Computed values

formula & system & functional & remark & result \\
\hline
β phase of the clean GaAs(001)-c(4×4) surface & reaction Si2H6(g) → SiH3* + SiH3* (dissociative adsorption) at the two atoms of one dimer (bare As and bare As), the dimer is the middle one of its block, 1.28 nm² cell & RPBE//r2SCAN+rVV10 & r2SCAN+rVV10 missed its lab check on barriers; other bonds change too & reverse barrier 0.76 eV \\
AlN(10-10), with one NH2 on each top Al and one H on each top N & etch step *Al + *NH2 + HF(g) → *Al-F + NH3(g) (HF turning NH2 into NH3), 0.93 nm² cell & HSE06-D3(BJ)//r2SCAN+rVV10 & not checked against measurements; a higher saddle may lie on the way; the saddle covers only a later part of the step; the saddle covers only part of the step & reverse barrier height measured from the adsorbed product state 1.29 eV \\